crystal	symmetry	case	functional	remark	result	observed
TiWO5	#31	at a pressure of 6 GPa	PET-OMAD-S (machine-learned potential)	-	volume 12.6 Å³/atom	-
BeLu2P2S	P-6m2	-	rSCAN	-	electron effective mass 0.57 m_e	-
ZrNb5N6	#65	-	DFT-PBE	-	formation energy -1.12 eV/atom	-
MoSSe	-	two-dimensional structure	DFT (LDA)	-	mean distance to the nearest neighbour 2.425 Å; height between the outermost atoms 3.216 Å; lattice constant a 3.185 Å; mean distance from the Mo site to its 6 nearest neighbours 2.444 Å	-
Sr2TiN2Br2	I4/mmm	at 10 GPa	PBE+rVV10L	doubtful: the gap is so narrow that the bands may be crossed or inverted	calculated smallest direct gap 0.355 eV	-
rock-salt BaO	Fm-3m	-	GW (G0W0 from PBE)	-	calculated band gap 3.23 eV	band gap = 4.2 eV (single crystal)
ordered Sn1.5Ge1.5As4	#146	-3% strain along the [0001] axis, no transverse cell relaxation	DFT-PBE	-	calculated band gap 0.00 eV	-
CuGe3Te4	Cmmm	at 2 GPa	DFT-r2SCAN	-	density of states within about 0.2 eV of the Fermi level 0.371 states/eV per atom	-
ordered Sc0.5Al0.5N	#123	biaxially strained by +1.2% in the (100) plane	GW (G0W0 from LDA)	-	calculated band gap 1.71 eV	-
calcite-type scandium borate	-	biaxially strained by +2% in the (11-20) plane	DFT-PBE	-	lattice constant a 4.857 Å; lattice constant c 15.78 Å; density 3.262 g/cm³; mean distance to the nearest neighbour 1.543 Å; shortest distance from B to its first shell of neighbours 1.389 Å; longest distance from B to its first shell of neighbours 1.393 Å	unstrained ScBO3 (G0_1 type, R-3c): a = 4.76, c = 15.3 Å; unstrained ScBO3 (calcite type, R-3c): density = 3.45 g/cm³
LiMg6InO8	#123	-	MACE-MPA-0 (machine-learned potential)	-	volume 10.1 Å³/atom	-
Pb3Cl5Br	#36	at a pressure of 4.5 GPa	HSE06@PBE	-	calculated band gap 3.63 eV	-
SnO2	P6222	-	SevenNet-0+D3(BJ) (machine-learned potential)	-	formation energy -1.29 eV/atom	SnO2 (tetragonal, P42/mnm): formation enthalpy = -2.006 eV/atom (298 K)
CrFeHgZn	#99	at a pressure of 4 GPa	SevenNet-0 (machine-learned potential)	not the ground state	volume 14.3 Å³/atom	-
TiCo2Hg	#225	lattice fixed to that of TiCo2Sn	PET-OMat-S (machine-learned potential)	-	longitudinal speed of sound in a polycrystal 4.326 km/s; transverse speed of sound in a polycrystal 1.920 km/s; elastic Debye temperature 267.1 K	-
WCS	#12	at a pressure of 10 GPa	DFT (LDA)	-	density of states within about 0.2 eV of the Fermi level 0.383 states/eV per atom	-
Sr2Tl2NP	#47	at a pressure of 0.5 GPa	DFT-PBEsol	-	density of states within about 0.2 eV of the Fermi level 0.497 states/eV per atom	-
MgO2	P42/mnm	-	MACE-MPA-0 (machine-learned potential)	-	volume 13.2 Å³/atom	-
Na3Ag2Cl5	#12	uniaxially strained by -0.75% along [001]	PET-OMat-S (machine-learned potential)	-	volume 22.6 Å³/atom	-
MnGeSb2TeSe4	#8	-	DFT-r2SCAN	-	largest spin moment on one atom 4.424 μB	-
TaVSi4	#3	-	DFT (LDA)	-	volume 13.2 Å³/atom	-
Cd2SnSiN4	#7	+3% [010]/[001] shear strain	DFT-PBE	-	mean distance to the nearest neighbour 1.964 Å; shortest distance from Cd to its first shell of neighbours 2.239 Å; longest distance from Cd to its first shell of neighbours 2.406 Å	-
mercurous bromide	#139	+1.6% strain along the [100] axis, no transverse cell relaxation	r²SCAN+D3(BJ)	-	electron effective mass 0.36 m_e	-
YScV2O6	#164	treated as non-magnetic	WC	-	density of states within about 0.2 eV of the Fermi level 0.900 states/eV per atom	-
NiLiSe2S2	#10	-	DFT-PBEsol	-	density of states within about 0.2 eV of the Fermi level 0.552 states/eV per atom	-
ordered Sn0.5Si0.5O2	#65	lattice fixed to that of TiSiO4	DFT-PBE	-	calculated band gap 3.45 eV	-
Bi2LuAlO6	P4/mmm	-	CHGNet 0.3.0 (machine-learned potential)	-	lowest optical phonon at the zone centre (negative if imaginary) -272.2 cm⁻¹	-
MnFeRuNi5	#25	-	PET-OMat-S (machine-learned potential)	-	formation energy -0.03 eV/atom	-
TiWRu2	#123	-	AM05	-	density of states within about 0.2 eV of the Fermi level 0.711 states/eV per atom; mean Fermi velocity 4.483 10⁵ m/s	-
rock-salt CsCl	Fm-3m	-0.5% uniaxial strain along [111]	TPSS	-	calculated smallest direct gap 5.630 eV	unstrained CsCl (CsCl type, Pm-3m): band gap = 8.3 eV (mostly low-temperature values)
trirutile-type magnesium tantalate	-	-	DFT-PBE	-	hole mass (harmonic mean over directions) 1.916 m_e	-
InGaN2	R-3m	at 16 GPa	MACE-MPA-0 (machine-learned potential)	without LO-TO splitting	highest zone-center phonon 608 cm-1	-